| compound | symmetry | case | functional | remark | ΔE_sub [eV] |
|---|---|---|---|---|---|
| ZrIr2Zn | No. 225 | point defect Ru_Ir, sublattice concentration 1/16 | PET-MAD-S 1.6 (machine-learned potential) | - | 0.34 |
| GeSi5C5Sn | Pm | Bi substituting for Sn, 1 in 4 | r²SCAN | - | 2.68 |
| Ti5C4N | No. 166 | point defect B_C (site 2 of 2), sublattice concentration 1/16 | r²SCAN | - | 1.26 |
| YRuP | P-62m | Ni substituting for Ru, 1 in 9 | HSE | - | 0.60 |
| α2-Ti3Al | - | point defect Y_Ti, sublattice concentration 1/18 | LDA | doubtful: it includes the strain energy of another functional's geometry | 1.23 |
| Y3Sc5N8 | No. 8 | point defect C_N (site 4 of 8), sublattice concentration 1/16 | r2SCAN+SOC | doubtful: it includes the strain energy of another functional's geometry | 4.17 |
| SrAg4Zn | No. 156 | point defect Y_Sr, sublattice concentration 1/9 | MACE-MPA-0 (machine-learned potential) | - | 0.45 |
| Sn5Ge2Si5 | P1 | Pb substituting for Sn (site 1 of 5), 1 in 10 | revTPSS | doubtful: it includes the strain energy of another functional's geometry | 0.81 |
| Ca2Zn3Al | No. 194 | point defect Au_Zn, sublattice concentration 1/18 | r2SCAN-L | doubtful: it includes the strain energy of another functional's geometry | -0.86 |
| SrZn2Al5 | No. 71 | point defect Ga_Al (7-fold site), sublattice concentration 1/20 | r²SCAN | - | -0.10 |
| KTl2Br3 | No. 12 | point defect Te_Br (site 2 of 2), sublattice concentration 1/15 | GGA-PBEsol | - | 2.50 |
| 6H-BaRuO3 | No. 194 | point defect P_O (site 2 of 2), sublattice concentration 1/18 | r²SCAN | - | 4.43 |
| Pb3SnS2Se2 | Pmm2 | P substituting for Se (next to 6 Pb), 1 in 8 | r2SCAN+SOC | doubtful: it includes the strain energy of another functional's geometry | 1.77 |
| Ti2W | No. 164 | point defect Nb_Ti, sublattice concentration 1/36 | GGA-PBEsol | - | -0.06 |
| TiMoSSe3 | No. 187 | point defect Sb_Ti, sublattice concentration 1/6 | PET-OMat-S (machine-learned potential) | doubtful: it includes the strain energy of another functional's geometry | 4.09 |
| YSc3Sb4 | No. 65 | point defect Ca_Sc (site 1 of 2), sublattice concentration 1/12 | N12 | doubtful: it includes the strain energy of another functional's geometry | 0.73 |
| Y6SbP2Se3 | No. 2 | point defect As_P, sublattice concentration 1/6 | HSE | - | 0.21 |
| ordered MoGe0.75Si1.25 | No. 99 | point defect Ta_Mo (site 4 of 4), sublattice concentration 1/16 | LDA | doubtful: it includes the strain energy of another functional's geometry | 0.20 |
| ZrPd6Si4 | No. 187 | point defect Pt_Pd (11-fold site), sublattice concentration 1/36 | HSE | - | -0.22 |
| Ba2Bi2O7 | No. 74 | point defect Rb_Ba (site 2 of 2), sublattice concentration 1/8 | GAM | doubtful: it includes the strain energy of another functional's geometry | 4.14 |
| TaCo7 | Fm-3m | Mo substituting for Ta, 1 in 4 | r2SCAN+rVV10 | doubtful | 1.11 |
| ScTa2Al4 | No. 139 | point defect Hf_Ta, sublattice concentration 1/8 | GGA-PBEsol | - | 0.10 |
| Ga2Te5 | No. 87 | point defect Zr_Ga, sublattice concentration 1/8 | GGA-PBEsol | - | -0.06 |
| PdNi2Sn | No. 123 | point defect Ag_Pd, sublattice concentration 1/8 | optPBE-vdW | doubtful: it includes the strain energy of another functional's geometry | 0.87 |
| WAlO4 | No. 12 | point defect Mo_Al, sublattice concentration 1/8 | r2SCAN+D3(BJ) | doubtful: the cells may differ in a second way, such as a distortion that only some of them made, so their differences needn't come from the stated change | 4.66 |
| rock-salt InAs | - | point defect Re_In, sublattice concentration 1/16 | r²SCAN | doubtful | 1.28 |
| In4Ga3As7 | No. 8 | point defect Pb_In (site 3 of 4), sublattice concentration 1/12 | LDA | doubtful: it includes the strain energy of another functional's geometry | 1.12 |
| Ba8Pd3Cu | No. 166 | point defect Li_Pd, sublattice concentration 1/6 | BLYP | doubtful: it includes the strain energy of another functional's geometry | 2.49 |
| YInO3 | No. 185 | point defect S_O (site 3 of 4), sublattice concentration 1/18 | GGA-PBEsol | - | 3.60 |
| Ba2GeBi2 | C2/m | Rb substituting for Ba (10-fold site), 1 in 12 | WC | doubtful: it includes the strain energy of another functional's geometry | 1.60 |
| rock-salt HfC | - | point defect Ga_Hf, sublattice concentration 1/16 | r²SCAN | - | 5.99 |
| VW3N4 | No. 25 | point defect Bi_W (site 1 of 3), sublattice concentration 1/12 | HSE | - | 5.11 |